First-principles data

the product complex of the gas-phase ligand exchange Rh(acac)(cod) + SiH(CH3)3 → RhH(cod) + Si(CH3)3(OC(CH3)(CHC(CH3)(O))), singlet; acac: acetylacetonate, cod: 1,5-cyclooctadiene | ωB97X-D3(BJ) | Si-O bond distance (bond that forms during the reaction) 1.67 angstrom | Si-O Mayer bond order (bond formed by the reaction) 1.01
AlH(CH₃)₂(ads) → Al(CH₃)₂(ads) + H(ads) on Al₃Ta(110) (Al termination, I precoverage 5.7 nm⁻²), supercell area of 1.4 nm² | rev-vdW-DF2 (remark: this method missed its lab check on clean surfaces' barriers; an adsorbed state may be short-lived) | energy barrier for the surface reaction from the adsorbed initial state 0.35 eV | reverse activation barrier from the separately adsorbed products 0.80 eV
hydrogenated amorphous carbon (a-C:H) with 36% H (modelled as C96H54), reaction C-C + HBr → C-Br + H-C of one molecule with one C-C bond, at one 1.58 Å bond picked as typical, with the attacked C bonded to 2 H and 2 C, and the leaving C to 1 H and 3 C at angles of 101°, 106° and 113° to the bond, before the molecule comes | r2SCAN+rVV10 (remark: the glass is a bond-switching model) | net Bader charge of the carbon atom under attack 0.02 e | QTAIM charge of the leaving C atom 0.05 e
N2O adsorbed on fluorinated rutile SnO2(110), with 4.7 terminal F and 4.7 bridging F per nm², coverage 0.78 per nm², intact | r2SCAN+rVV10 | adsorbate net charge from Bader analysis 0.01 e | shift in the local vacuum level above the surface upon adsorption -0.09 eV
I_ad on acac/Ir(111) with an acac areal density of 3.1 nm⁻², 1.61 nm² cell, acac: acetylacetonate | rev-vdW-DF2 (remark: this method missed its lab check on clean surfaces; the layer has a lower arrangement that the search missed; the search may have missed a lower arrangement of the layer) | E_ad (negative = bound) -2.65 eV
adsorbate-free W (110) facet, N atom (in C8H24N4Ta; bonded to 2 C and Ta) of reacted Ta(NMe2)5 (split into C8H24N4Ta (on W) and C2H6N (on W)), adsorbate coverage of 0.88 per nm² | r2SCAN ΔSCF on r2SCAN+rVV10 geometries (remark: not checked against measurements; other products may be lower; the hole is probably overscreened in this small cell; a charge-transfer final state, so the main line may lie higher) | core-level N 1s binding-energy shift (relative to N bonded to 2 C and Ta in gaseous Ta(NMe2)5, a mean over 5 such atoms, after adding the adsorbate-free surface's work function) 0.08 eV | final-state (screening) part of the N 1s shift (relative to N bonded to 2 C and Ta in gaseous Ta(NMe2)5, a mean over 5 such atoms, after adding the adsorbate-free surface's work function) -1.62 eV
amorphous SiO2 with 4.1 F per nm², etch step (*O)SiF3 + H2O(g) → *OH + SiF3(OH)(g) (H2O breaking the last Si-O back bond; once the site has reacted with 2 HF), at the Si that starts bonded to F at 1.56, F at 1.57, F at 1.57 and O at 1.60 Å, whose 1.60 Å bond breaks, 1.45 nm² cell | HSE06-D3(BJ)//r2SCAN+rVV10 with a ωB97M-V cluster correction (remark: not checked against measurements; one patch of a glass that a learned potential made; one site of one small amorphous model; the surface is metastable, as it has a lower form) | adsorption energy of the pre-reaction complex (negative if exothermic) -0.55 eV | reaction energy ΔE_r (free reactants → free products) 0.34 eV | reaction energy before product desorption (relative to isolated reactants) -0.27 eV | energy required to desorb the volatile reaction product 0.61 eV
shorted FeCAP made of (111)-oriented Pca21 ZrO₂ and Ru(0001) electrodes, 6 cation planes thick, hcp Ru strained to fit the film, abrupt single-domain model, polarization counted from cubic fluorite, with 1/2 H added for each outermost cation at its top interface, polarized toward the top interface | LDA on r2SCAN+rVV10 geometries (remark: not checked against measurements) | Φ_n(top interface) − Φ_n(stoichiometric top interface) -0.12 eV
amorphous In-Ga-Zn oxide (In:Ga:Zn = 2:3:1), Ga atom (bonded to 4 O; 3.07 Å from the defect) at an O vacancy with one H 2.0 Å away (charge -1; as H on metal; the missing O was bonded to 1 In and 2 Ga; the metals nearest to the vacant site are In at 1.5 Å, Ga at 2.0 Å, Ga at 2.6 Å, Zn at 3.3 Å and Ga at 3.4 Å) | LAK on r2SCAN geometries (remark: such values missed their lab check; a learned potential made the glass; it may ionize in a larger cell; metals trap two of the electrons, and in HSE06 such forms are almost never as stable as charge +1) | gallium-71 quadrupolar coupling C_Q -20.7 MHz
monoclinic hafnium(IV) oxide (P2₁/c), Sn-Zr pair (Sn_Hf–Zr_Hf), charge 0, atom: O with 1 Sn at 2.05 Å, 1 Zr at 2.07 Å and 1 Hf at 2.13 Å, 2.0 Å from the defect | r2SCAN ΔSCF (remark: such values missed their lab check) | O 1s binding energy shift with respect to the corresponding site in the pristine bulk 0.03 eV | ΔE_B(O 1s) relative to the perfect-crystal O site average -0.21 eV | initial-state contribution to the O 1s core-level shift relative to the same site in the perfect crystal 0.14 eV | final-state contribution to the O 1s core-level shift relative to the same site in the perfect crystal -0.11 eV
sapphire (aluminium oxide), Bi substituting for Al, charge +1, spin 1/2, about C3 symmetry, nucleus: O with 3 Al at 1.87 to 2.01 Å and 1 Bi at 2.22 Å, 2.22 Å from the atom with the most spin, mean of 3 alike | hybrid DFT (HSE06) | ¹⁷O HFC principal value A_ii (lowest in magnitude) -9.20 MHz | ¹⁷O principal hyperfine coupling constant (middle by magnitude) -9.33 MHz | ¹⁷O A-tensor eigenvalue of largest magnitude -40.7 MHz | core spin-polarisation contribution to A_iso(¹⁷O) 8.37 MHz
one adsorbed Ti atom on an Al(100) substrate | r2SCAN+rVV10 (remark: this method missed its lab check on barriers; functionals disagree on its spin) | adatom migration barrier for hopping in the most favorable direction 0.805 eV | exchange diffusion barrier with a surface atom 0.424 eV
interfacial N dangling bond backed by two Si and one Ga, with F added, in Si₃N₄ on the polar faces of Al₀.₂₅Ga₀.₇₅N, a-Si₃N₄, 1.1 Å from interface 1 on metal-polar Al₀.₂₅Ga₀.₇₅N(0001) | DFT (r2SCAN) (remark: one site in one model; one charge is only metastable; the glass itself may hold the carrier; a lower structure may be missing; the passivant doesn't stay bonded at the defect; the defect moves or rebonds away from this site; the carrier is trapped on other atoms nearby; the same calculation in HSE06 missed its lab check) | +1/-1 trap level above the Al₀.₂₅Ga₀.₇₅N valence band edge 0.49 eV
non-crystalline Si₃N₄ with surface concentrations [NH₂] = 4.3 nm⁻² and [NH] = 4.3 nm⁻², etch step (*N)2(*NH)Si(NH2) + HF(g) + HF(g) → (*N)(*NH)SiF(NH2) + *NH + HF(g) (HF breaking the Si-N back bond (to *N), with a second HF as the proton's relay), at the silicon atom originally bound to nitrogen at 1.71, 1.71, 1.81 and 1.85 Å, with the 1.81 Å bond being cleaved, 1.16 nm² slab model | RPBE//r2SCAN+rVV10 (remark: not checked against measurements; a proton is already shared or passed in the adsorbed state; one patch of a glass that a learned potential made; one site of one small amorphous model; the surface is metastable, as it has a lower form) | simultaneous adsorption energy of both reactant molecules (below zero when bound) -1.16 eV
wurtzite GaN (P63mc), Mn on Ga's site next to interstitial F, charge +1, spin 1, about Cs symmetry, nucleus: N with 1 Mn at 1.90 Å and 3 Ga at 1.97 to 2.10 Å, 1.9 Å from the atom with the most spin, mean of 2 alike | DD-PBE0 on HSE06 geometries (remark: may be spin-contaminated) | isotropic hyperfine parameter A_iso of ¹⁴N -2.57 MHz | dipolar hyperfine coupling T of ¹⁴N (A∥ = A_iso + 2T) -4.01 MHz | ¹⁴N quadrupole coupling constant e²qQ/h 2.43 MHz | Voronoi spin population of the atom -0.153 electrons
amorphous oxide of In and Zn in the atomic ratio 5:1, O atom (bonded to 4 In at 2.09 to 2.24 Å), non-defective cell, melt-quench realization 7 | DFT (r2SCAN) (remark: such values missed their lab check; a learned potential made the glass) | ¹⁷O quadrupole coupling constant (C_Q) 3.24 MHz | η (EFG) 0.81
a 5-atom Re cluster on bare AlN(10-10), lowest form found, unreacted with the surface | DFT-PBEsol (remark: the same calculation in r2SCAN+rVV10 missed its lab check; a larger cell may hold a lower, longer shape) | −E_form per atom of the adsorbed cluster, relative to isolated adatoms (positive = stable) 2.60 eV | E_(N−1) + E_1 − E_N (adsorbed clusters and isolated adatom) 3.32 eV | E/atom above the bulk metal 2.78 eV | per-atom atomisation energy of the adsorbed cluster into gas-phase atoms, leaving the clean slab 6.01 eV | reaction energy for dissociation into adsorbed fragments of 3 and 2 atoms 3.36 eV
amorphous InGaZnO_x (In/Ga/Zn molar ratio 5/1/6), Ga atom (bonded to 4 O at 1.79 to 1.92 Å), non-defective cell, melt-quench realization 6 | HSE06 on r2SCAN geometries (remark: such values missed their lab check; a learned potential made the glass) | gallium-71 quadrupolar coupling C_Q 20.3 MHz
initially bare MgO(100), with O replaced by 2 F at 8.5 per nm², recoil ejection of MgF4 from the surface, kick along the outward normal to the group MgF4 as a whole with ligands that it shared with its neighbours, which has 1 Mg-O and 6 F-Mg bonds to the surface and whose Mg is outermost, 1.41 nm² cell at 0 K | PBEsol on r2SCAN geometries (remark: not checked against measurements; may be of another electronic state than r2SCAN's) | neutral MgF₄ removal energy at frozen geometry 17.32 eV
single silicon atom on a perfect, unsupported monolayer of hexagonal BN, at the transition state for permeation | r2SCAN+rVV10 (remark: bonds of the sheet break open) | energy penalty for distortion of the host sheet 12.77 eV | total magnetic moment μ_tot (spin contribution) 0.00 μB
second transition state of Zn-Te bond breaking during aqueous etching of ZnTe with HF (modeled by the Zn(OH)(H₂O)₂-TeH cluster), 3 further explicit waters, etchant at 1 mol/L, a path on which the metal first binds the new group; at this point: Zn-Te breaks | B3LYP-D4/C-PCM (remark: a structure keeps a stray imaginary mode) | distance between the central Zn and the leaving Te 3.520 angstrom | imaginary frequency magnitude 56 cm^-1
2H-WS2 (P63/mmc) with Se on 6.25% of the S sites (2.3×10²¹ cm⁻³), bulk layered crystal, periodic array of neutral dopants, at the undoped r2SCAN+rVV10 lattice, no spin-orbit coupling | HSE06 on r2SCAN+rVV10 geometries (remark: not checked against measurements) | shift of the valence band maximum on doping, referenced to the host atomic cores 0.003 eV | Bloch character retained by the valence band edge 100 % | Se character of the VBM 1.6 % | CBM shift upon doping, with host-core alignment -0.030 eV | fraction of spectral weight preserved at the conduction band edge 99 % | Se character of the CBM 3.5 %
amorphous In-Ga oxide (In:Ga = 1:5), O atom (bonded to 1 In and 2 Ga; 2.64 Å from the defect) at an O vacancy holding one H (charge -1; as H on metal; the missing O was bonded to 1 In and 2 Ga; nearest metals Ga at 1.6 Å, In at 1.7 Å, Ga at 2.2 Å, Ga at 3.3 Å and In at 3.4 Å) | DFT (r2SCAN) (remark: such values missed their lab check; a learned potential made the glass; metals trap two of the electrons, and in HSE06 such forms are almost never as stable as charge +1; includes a lasting rearrangement of the glass) | ¹⁷O quadrupole coupling constant (C_Q) 5.91 MHz | η (EFG) 0.44
Cl-terminated Si₀.₅Ge₀.₅(100)-(2×1) (one Cl per dimer atom), one impact of a neutral 35 eV Ar atom, perpendicular incidence, impact site 0.1 Å from the centre of the largest hollow among the top atoms, path missing Ge (1.2 Å below the top) by 1.85 Å and Ge (2.5 Å below the top) by 0.23 Å, slab temperature 0 K, depth origin at the host's highest atom, increasing downward | r2SCAN molecular dynamics (remark: one trajectory, not a mean) | change in potential energy ΔU at t = 1 fs -0.03 eV | change in potential energy ΔU at t = 6 fs 0.03 eV | change in potential energy ΔU at t = 11 fs 0.31 eV | change in potential energy ΔU at t = 16 fs 0.87 eV | change in potential energy ΔU at t = 21.1 fs 1.19 eV | change in potential energy ΔU at t = 26.2 fs 0.93 eV
carbon dangling bond (three silicon neighbors) with added bromine near the interface between SiO₂ and the polar faces of 4H-SiC, 0.9 Å deep in 4H-SiC, interface 2, C-face (0001̄) 4H-SiC/SiO₂ | hybrid DFT (HSE06) (remark: one site in one model; shallow levels aren't counted; a lower structure may be missing; its depth differs with its charge) | stable charge state at the VBM of 4H-SiC 1 e | defect charge state with the Fermi level at the conduction band edge of 4H-SiC 0.00 e
[Co(C₁₀H₈N₂)(H₂O)₄]²⁺ dissolved in water, octahedral, quartet, ligand bound by 2 ring N; ligand, in any protonation state: 2,2′-bipyridine | ωB97M-V/SMD//B3LYP-D4 with no outer waters | WBI between Co and the donor N atom in the ligand ring 0.21 | WBI_min(Co–OH2) 0.14 | WBI_max(Co–OH₂) 0.15
gas-phase conversion of W(OH)F₅ to W(OH)₂F₄ via protonolysis by H₂O with release of HF | ωB97X-D3(BJ) | length of the reacting W–F bond in the first reactant 1.85 angstrom | BO_Mayer(W–F) of the reacting bond in reactant 1 1.04 | W partial charge in the first reactant (Hirshfeld scheme) 0.96 e | reacting H-O bond distance in reactant 2 0.96 angstrom | Mayer bond order of the reacting H-O bond in the second reactant 1.00
Ru(0001)-p(2×2)-O (θ = 1/4, hcp sites), Si atom (in a molecule with no bond to the surface; bonded to O and 3 C) of intact adsorbed SiMe3(OEt), adsorbate coverage of 0.99 per nm² | r2SCAN+rVV10 | interatomic distance between bonded Si and O atoms 1.66 angstrom | d_min(Si–C) 1.86 angstrom | longest Si–C bond 1.87 angstrom | height h above the top non-H atom of the adsorbate-free slab 2.7 angstrom
a bilayer of BiTeCl (Te-Bi-Cl from the bottom) on BiTeCl (Cl-Bi-Te from the bottom) in AcB CbA stacking, sites lettered from the bottom, anions in capitals | DFT (LDA) (remark: not checked against measurements) | absolute VBM position (referenced to the vacuum above) -6.436 eV | energy of the conduction band bottom with the top-side vacuum level set to zero -5.177 eV
h-boron nitride (P6₃/mmc), interstitial H atom (Hᵢ), total magnetic moment 0 μB for q = +1 and 1 μB for q = 0 | DFT (r2SCAN) (remark: one charge is never the lowest (negative U)) | mass-weighted displacement ΔQ between charge states +1 and 0 2.30 amu^½ Å | ΔR_max between charge states +1 and 0 0.57 angstrom
gaseous AsOCl2, name: dichlorooxoarsenic | G0W0@ωB97X-D3(BJ)//ωB97X-D3(BJ) (remark: not checked against measurements) | ionization energy of occupied level 7, counted from the highest, degenerate levels grouped 12.7 eV | ionization energy of occupied level 8, counted from the highest, degenerate levels grouped 12.9 eV | ionization energy of occupied level 9, counted from the highest, degenerate levels grouped 12.9 eV | ionization energy of occupied level 10, counted from the highest, degenerate levels grouped 13.3 eV | ionization energy of occupied level 11, counted from the highest, degenerate levels grouped 13.9 eV | ionization energy of occupied level 12, counted from the highest, degenerate levels grouped 14.4 eV
GaAs(110) surface with each top-layer Ga capped by one OH and each top-layer As by one H, band of the O-H stretch of OH bonded to Ga (4 modes per cell) at the reacting site before the step O-H* + SiMe3(NMe2) → O-SiMe3* + HNMe2, 1.4 nm² surface cell | rev-vdW-DF2 | harmonic freq. (intensity-weighted avg.) 3651 cm^-1